Simulation summary

diamond cubic Si (Fd-3m), interstitial C next to interstitial F, charge 0, spin 1/2, about Cs symmetry, nucleus: Si with 1 C at 1.87 Å and 3 Si at 2.32 to 2.47 Å, 1.87 Å from the atom with the most spin | HSE (remark: sensitive to the k-mesh; the isotropic part lacks core polarization) | ²⁹Si isotropic hyperfine coupling constant: 30.3 MHz | anisotropic part b of the silicon-29 hyperfine interaction (where A∥ = a + 2b): 0.54 MHz
gas-phase dissociative ionization e⁻ + InMe(hfac) → InMe + hfac⁺ (rearranged) + 2 e⁻, hfac: hexafluoroacetylacetonato | ωB97M-V//ωB97X-D3(BJ) (remark: not checked against measurements) | reaction threshold energy from thermochemistry at 0 K: 12.69 eV
an adatom of Cl on free-standing monolayer SnSe (puckered) | HSE (remark: not checked against measurements) | binding energy of the free neutral atom to the sheet (positive if bound): 2.07 eV
InGaZnO4 (P2/m), Sn on In's site next to Zn on Ga's site, Ga and Zn ordered in rows, charge +1, spin 1/2, on the In site with 6 O at a mean 2.19 Å, about Cs symmetry, nucleus: O with 1 Ga at 1.94 Å and 2 Zn at 2.06 to 2.07 Å, with the most spin | DD-PBE0 on HSE06 geometries | isotropic ¹⁷O HFCC: -52.5 MHz | b(¹⁷O) in A∥ = a + 2b: -121 MHz | ¹⁷O quadrupole coupling constant: -12.5 MHz | Voronoi spin population of the atom: 0.793 electrons
monoclinic HfO2 (P2_1/c), O self-interstitial paired with an O self-interstitial (O_{i}–O_{i}), charge -1, spin 1/2, about C1 symmetry, nucleus: O with 1 O at 2.01 Å and 3 Hf at 2.08 to 2.25 Å, 2.01 Å from the atom with the most spin | HSE (remark: this charge is never the stable one) | oxygen-17 hyperfine interaction tensor eigenvalue closest to zero: 16.2 MHz | ¹⁷O principal hyperfine coupling constant (middle by magnitude): 17.1 MHz | ¹⁷O A-tensor eigenvalue of largest magnitude: -191 MHz | core correction A_1c to the ¹⁷O Fermi-contact hyperfine coupling: 60.3 MHz
α-cristobalite SiO2(101) with 4.9 Q³ silanols/nm², F atom (bonded to Sn; accepting an H bond from O; one of 2 alike) of intact adsorbed SnF4, adsorbate coverage of 0.61 per nm² | PBEsol ΔSCF on r2SCAN+rVV10 geometries (remark: not checked against measurements) | ΔBE(F 1s) vs. F bonded to Sn in SnF4(g): -1.97 eV
SiO2 over Si3N4, N atom (bonded to 3 Si at 1.71 to 1.74 Å; 4.6 Å from the defect's centre; 1.8 Å into the amorphous Si3N4 from the interface) at an O vacancy (charge 0; 1.4 Å into the amorphous SiO2 from the interface) in a stack | HSE06 ΔSCF (remark: atoms' shifts narrowly missed their lab check; one small model of the interface; atoms move off their sites) | N 1s binding energy shift with respect to the same atom without the defect: -0.21 eV
the gas-phase reaction Zn(OH) → Zn + OH | a collision-limit estimate on PBE0-D3(BJ) (remark: not checked against measurements) | upper-bound log10 k(p→∞) at 200 °C, with k in s⁻¹: -4.8 | upper-bound log10 k(p→∞) at 300 °C, with k in s⁻¹: -1.4 | upper-bound log10 k(p→∞) at 400 °C, with k in s⁻¹: 1.0
an isolated pair of neutral Ar and Sb atoms, lowest electronic state found, spin-unrestricted | scalar-relativistic r2SCAN | ⟨S²⟩ at 0.25 Å: 0.75 | ⟨S²⟩ at 0.3 Å: 0.78 | ⟨S²⟩ at 0.35 Å: 0.75 | ⟨S²⟩ at 0.4 Å: 0.75 | ⟨S²⟩ at 0.45 Å: 0.76 | ⟨S²⟩ at 0.5 Å: 3.76
reaction Al(CH3)3* → Al(CH3)2* + CH3* on Al-terminated θ-CuAl2(001) precovered with 2.2 hfac per nm², 1.83 nm² cell, hfac: hexafluoroacetylacetonate | rev-vdW-DF2 (remark: this method missed its lab check on clean surfaces' barriers; the surface itself rearranges; counts from the reactant's rearranged layer; the search may have missed a lower arrangement of the layer) | transition-state level on the energy profile, with the gas-phase reactant as zero: -0.04 eV
gas-phase reaction Hf(CH3)2Cp2 + cyclo[NHSiH2NHSiH2] → Hf(cyclo[NSiH2NHSiH2])(CH3)Cp2 + CH4, second reactant: a molecular model of a silazane ring of two Si; surface modeled: silicon nitride | transition-state theory with Eckart tunneling on PBE0-D3(BJ)//ωB97X-D3(BJ) (remark: not checked against measurements; a structure keeps a stray imaginary mode) | common logarithm of the high-pressure limiting rate coefficient in cm³ molecule⁻¹ s⁻¹ at 100 °C: -21.7 | common logarithm of the high-pressure limiting rate coefficient in cm³ molecule⁻¹ s⁻¹ at 200 °C: -20.7 | common logarithm of the high-pressure limiting rate coefficient in cm³ molecule⁻¹ s⁻¹ at 300 °C: -20.0 | common logarithm of the high-pressure limiting rate coefficient in cm³ molecule⁻¹ s⁻¹ at 400 °C: -19.5
[Cu(NH3)2]⁺ dissolved in water, singlet state, linear geometry | ωB97M-V/SMD//B3LYP-D4 with no outer waters | Wiberg bond index (WBI) for Cu–N(ammonia): 0.28